First-principles data

Q: What does r2SCAN meta-GGA give for triclinic Lu4Zr3O12 [P-1, #2]?
A: The electronic permittivity is 4.29, the lowest optical vibration at Γ is 99 cm⁻¹, the highest vibration at Γ, with the longitudinal shift is 724 cm⁻¹, the mean frequency of the polar vibrations is 196 cm⁻¹ and the least principal static permittivity is 18.0.

Q: What does r2SCAN meta-GGA give for tetragonal LiMgAlP2 [I-4, #82]?
A: The electronic permittivity is 6.81, the lowest optical vibration at Γ is 147 cm⁻¹, the highest vibration at Γ, with the longitudinal shift is 475 cm⁻¹ and the mean frequency of the polar vibrations is 347 cm⁻¹.

Task: estimate the r2SCANh result for monoclinic ordered In0.125Al0.875N [Cm, #8].
Answer: electronic permittivity 4.35, lowest optical vibration at Γ 149 cm⁻¹ and highest vibration at Γ, with the longitudinal shift 895 cm⁻¹

Q: What does HSE06, on the structure from r2SCAN+U give for NaCa2GdFe4Ti8O24 [Pmm2]?
A: The electronic permittivity is 5.54.

Task: estimate the r2SCANh result for baddeleyite-type TiO2 [P21/c].
Answer: electronic permittivity 6.37, lowest optical vibration at Γ 135 cm⁻¹ and highest vibration at Γ, with the longitudinal shift 872 cm⁻¹
Experimentally, TiO2 (rutile, P42/mnm) has an electronic permittivity of 7.37 (weighted mean over directions).

Task: estimate the HSE06 hybrid DFT result for triclinic KN3H [P1, #1].
Answer: electronic permittivity 2.11, lowest optical vibration at Γ 20 cm⁻¹ and highest vibration at Γ, with the longitudinal shift 3571 cm⁻¹

Q: What does r2SCAN meta-GGA give for tetragonal Li5Mg2AlP4 [I-42m, #121]?
A: The electronic permittivity is 6.35, the lowest optical vibration at Γ is 184 cm⁻¹, the highest vibration at Γ, with the longitudinal shift is 475 cm⁻¹ and the mean frequency of the polar vibrations is 315 cm⁻¹.

Q: What does HSE06 hybrid DFT give for triclinic TiWO5 [P-1, #2]?
A: The electronic permittivity is 5.34, the lowest optical vibration at Γ is 87 cm⁻¹, the highest vibration at Γ, with the longitudinal shift is 1028 cm⁻¹, the static birefringence is 2.89 and the lowest polar vibration is 207 cm⁻¹.